Calculated properties

Compound, Space group, System, Method, Remark, Result
TiNi2Cu, Pmmn, "Mg substituting for Ti, 1 in 8", HISS, -, density of states within about 0.4 eV of the Fermi level 0.372 states/eV per atom
Au3Cu, Pm-3m, "As substituting for Au, 1 in 24", r2SCAN, doubtful, density of states within about 0.4 eV of the Fermi level 0.315 states/eV per atom
Ba2 Sb3 Sn2, P-1, "neutral V_Sb center (site 2 of 3), supercell size: 28 atoms", r2SCAN, doubtful: it relaxed to a cell whose proportions differ from the given one's by over 8%, density of states within about 0.4 eV of the Fermi level 0.320 states/eV per atom
Ir2 La7 Te2, Imm2, "neutral V_La center (site 1 of 4), supercell size: 33 atoms", HSE06, -, density of states within about 0.4 eV of the Fermi level 0.772 states/eV per atom
Al3 Ca1 Fe2, Cmcm, "neutral Al_Fe center, supercell size: 24 atoms", HSE06, -, density of states within about 0.4 eV of the Fermi level 0.283 states/eV per atom; spin polarisation near the Fermi level -5.20 %; net spin moment of the cell 16.69 μB; largest spin moment on one atom 2.746 μB
cubic perovskite BaMoO3, -, "Br_O center, substitution level 1/24", HSE06, doubtful: the cell isn't fully relaxed, density of states within about 0.4 eV of the Fermi level 0.322 states/eV per atom
Hf1 Ir3 Y2, P4/mmm, -, HSEsol, doubtful, density of states within about 0.4 eV of the Fermi level 0.283 states/eV per atom
Ir3 Ru1, P4/mmm, "neutral V_Ir center (next to 12 Ir), supercell size: 32 atoms", PBEsol, -, density of states within about 0.4 eV of the Fermi level 0.923 states/eV per atom